Compound & Space group & Case & Method & Remark & Result & measured \\
\hline
Pb2CGe & R3m & - & r²SCAN & - & formation energy 0.95 eV/atom & - \\
pyrite-type MgO$_{2}$ & - & [001] axis strained by +3%, remaining dimensions unchanged & WC & - & energy relative to the unstrained cell 6.167 meV/atom; uniaxial stress, positive in tension 6.511 GPa & - \\
In4AlN2Sb3 & R3m & - & GGA-PBEsol & - & lowest optical phonon at the zone centre (negative if imaginary) 20.83 cm⁻¹ & - \\
TiC & P6/mmm & on the lattice of TiO & r²SCAN & - & calculated band gap 0.00 eV & - \\
PbCd3Se3S & Cm & - & LAK & - & calculated band gap 1.87 eV & - \\
geikielite (TiMgO$_{3}$) & #148 & - & r2SCAN+D3(BJ) & - & calculated band gap 4.06 eV & band gap 3.7 eV (298 K) \\
GaAg$_{2}$Ba & #166 & - & MS-B86bl & - & density of states within about 0.2 eV of the Fermi level 0.523 states/eV per atom; mean Fermi velocity 5.964 10⁵ m/s & - \\
Zn$_{2}$Au$_{2}$Cs$_{2}$TeSe$_{3}$ & #8 & - & r²SCAN & doubtful & electron effective mass 0.34 m_e & - \\
AlGa$_{2}$Tl$_{2}$As$_{5}$ & #160 & - & HSEsol & - & density of states within about 0.2 eV of the Fermi level 0.015 states/eV per atom & - \\
GaLaSe$_{2}$ & #4 & at a pressure of 2 GPa & GGA-PBEsol & doubtful: the cell may not be fully relaxed & lowest optical phonon at the zone centre (negative if imaginary) 18.72 cm⁻¹ & - \\
Al$_{2}$CaC$_{2}$ & #164 & -3.6% (0001) biaxial strain, out-of-plane dimension fixed & GGA-PBEsol & - & energy relative to the unstrained cell 43.05 meV/atom; mean in-plane stress, positive in tension -16.05 GPa & - \\
ZnRhSr & #74 & - & r²SCAN & - & formation energy -0.35 eV/atom & - \\
BAl$_{3}$P$_{3}$As & #25 & - & GFN1-xTB (tight binding) & - & bulk modulus 85 GPa & - \\
Zn$_{2}$Hg$_{2}$Se$_{3}$Te & #5 & - & Stillinger-Weber (force field) & - & volume 26.7 Å³/atom & - \\
AgCuGa2Te3S & Cm & - & r²SCAN & - & shortest distance from Cu to its first shell of neighbours 2.275 Å; longest distance from Cu to its first shell of neighbours 2.275 Å & - \\
Rh4Co & C2/m & - & v2-sregTM & - & magnetic moment 0.40 μB/atom & - \\